First-principles data

RPBE//r2SCAN+rVV10 predicts that the reaction O-Hf(NEt2)3* + H2O + H2O → O-Hf(NEt2)2(OH)* + HNEt2 + H2O (co-reactant's ligand exchange; following O-H* + Hf(NEt2)4 → O-Hf(NEt2)3* + HNEt2; the grafted Hf is bonded to one O and one OH of the surface) on α-cristobalite SiO₂(101) with 4.9 single Si-OH groups per nm² (cell cross-section 1.63 nm² parallel to the surface) (remark: r2SCAN+rVV10 missed its lab check on barriers; a barrierless path may exist; a higher saddle may lie on the way; a lower path may exist; other bonds change too) has a reverse barrier height with respect to the products in their adsorbed state of 1.41 eV and an E_a,overall incl. desorption (largest energy increase from any state to a later one) of 0.71 eV.

r2SCAN predicts that a dangling bond of C3≡Si• type near the SiO₂ interface with both polar faces of 4H-SiC (model 3) (0.6 Å into the 4H-SiC from interface 1, the Si face, (0001), of 4H-SiC against SiO2, total charge +1, reaction: Si-H + H on an anion → bare Si + H2) (remark: one path at one site in one model; the same calculation in HSE06 missed its lab check) has a reverse activation energy of 0.47 eV.

HISS gives Si dangling bond with two Si and one O back bonds near the interface of Si(001) with a HfO₂/SiO₂ stack (0.5 Å into the Si from interface 4, the lower (001) face of Si against SiO2, total charge 0, reaction: Si-H + NH3 → Si-NH2 + H2) (remark: one path at one site in one model; the products have a lower arrangement; not checked against measurements) a reverse activation energy of 1.17 eV.

RPBE//r2SCAN+rVV10 predicts that the etch step (*Si)SiF3 + HF(g) + HF(g) → *SiH + HF(g) + SiF4(g) (HF breaking the last Si-Si back bond, with a second HF as the proton's relay; once the site has reacted with 2 HF) on Si(110), with one H on each top Si atom (1.25 nm² cell) (remark: r2SCAN+rVV10 missed its lab check on barriers; may include the relief of strain in an etched pit) has a reverse activation barrier measured from an intermediate state of 4.96 eV.

HSE06-D3(BJ)//r2SCAN+rVV10 predicts that the etch step *NH + HCl(g) → Cl (on 1 Ga) + *NH-H (HCl splitting its H-Cl bond) on (10-10) surface of GaN with one NH₂ bonded to each outermost gallium atom and one H to each outermost nitrogen atom (computational cell spanning 0.99 nm² in the surface plane) (remark: not checked against measurements; a barrierless path may exist; a higher saddle may lie on the way; the saddle covers only a later part of the step; the saddle covers only part of the step) has a reverse activation energy of 0.20 eV.